* RhBiSe [P2₁3, cubic], +3% biaxial strain parallel to (111), zero out-of-plane strain: r²SCAN (remark: doubtful: two programs disagree under PBEsol) strain energy per atom 27.41 meV atom⁻¹
* 15R-SiC, +0.75% shear deformation between [112̄0] and [11̄00]: PET-OMat-S (machine-learned potential) strain energy per atom 0.328 meV atom⁻¹, tangential stress 1.377 GPa
* Sc₃HfN₄ [Cmmm, orthorhombic], uniaxial [001] strain of -3%, laterally clamped: MACE-MPA-0 (machine-learned potential) strain energy per atom 15.89 meV atom⁻¹, uniaxial stress (tension positive) -15.39 GPa
* Cd₅HgS₃Te₃ [Cm, monoclinic], under biaxial strain of +1.6% in the (001) plane: PET-MAD-S 1.6 (machine-learned potential) strain energy per atom 2.615 meV atom⁻¹, mean in-plane stress σ_∥ (positive = tensile) 0.876 GPa
* V2MoSn [Ama2], +0.75% biaxial strain in the (010) plane: GGA-PBEsol strain energy per atom 1.543 meV atom⁻¹, mean in-plane stress σ_∥ (positive = tensile) 2.257 GPa
* Ag₄Sn [C2/m, monoclinic], under biaxial strain of +2.4% in the (100) plane: GGA-PBEsol (remark: doubtful) strain energy per atom 5.348 meV atom⁻¹
* RhCo₇ [P6̄m2, hexagonal], under biaxial strain of +1.2% in the (112̄0) plane: PET-OMat-S (machine-learned potential) strain energy per atom 3.282 meV atom⁻¹, mean in-plane stress σ_∥ (positive = tensile) 3.864 GPa
* BeCu₄S₅ [R3m, rhombohedral], under biaxial strain of +0.5% in the (112̄0) plane: MACE-MPA-0 (machine-learned potential) strain energy per atom 0.335 meV atom⁻¹, mean in-plane stress σ_∥ (positive = tensile) 0.620 GPa